Simulation summary

Cd at the Al position (next to 3 As and 1 Sb) in ordered AlAs₀.₅Sb₀.₅ (space group R3m, rhombohedral) (1 in 14) was studied in rSCAN (remark: doubtful: it includes the strain energy of another functional's geometry), where its substitution energy equals 0.9 eV. In the lab, NbLiO3 (R3c) shows an electron affinity of 1.5 eV. The (112̄0) face of ferroelectric NbLiO₃ (space group R3c, rhombohedral) (7.8 Å film) was studied in PBE, where its electron affinity equals 4.1 eV. Within PBEsol, the (100) surface of BaCdPF (space group P4/nmm) (8.7 Å film) is found to have a calculated smallest direct gap of 1.118 eV. Within HSE06, Se at the Sb position in hexagonal Rb₃Sb (space group P6₃/mmc, hexagonal) (1 in 6) is found to have a largest spin moment on one atom of 0.006 μB. The (100) face of IrSbS (space group Pmn2₁, orthorhombic) (9.6 Å film) was studied in LDA, where its work function equals 5.2 eV. InAlFe₆C₂ (space group Fm3̄m, cubic) was studied in AM05, where its net moment equals 0.6 μB per atom. Sn at the Sc position in rock-salt ScN (1 in 16) was studied in PBEsol, where its substitution energy equals 4.8 eV. Within PBE+SOC, the (001) surface of rock-salt LaTe (space group Fm-3m) (16.2 Å film) is found to have a work function of 2.9 eV.